Simulation summary

CH3-terminated amorphous SiO2 (4.1 Si-CH3 nm⁻²), intact adsorbed AlMe2Cl, coverage 0.69 per nm²
functional: r2SCAN on r2SCAN+rVV10 geometries
remark: one small patch, and a learned potential made the glass
vacuum level (VL) shift due to the adsorbate, referenced to the adsorbate-free surface: 0.82 eV

amorphous Al2O3 with a surface OH density of 7.2 nm⁻², intact adsorbed SiF4, coverage 0.90 per nm²
functional: r2SCAN on r2SCAN+rVV10 geometries
remark: one small patch, and a learned potential made the glass; the surface is metastable, as it has a lower form; a bond of the surface opens
vacuum level (VL) shift due to the adsorbate, referenced to the adsorbate-free surface: 0.40 eV